DFT results

trigonal HgZnSe2(11-20) (space group P3m1), 6.2 Å film | revPBE (remark: doubtful: it includes the strain energy of another functional's geometry) | surface energy per unit area 0.1 J/m²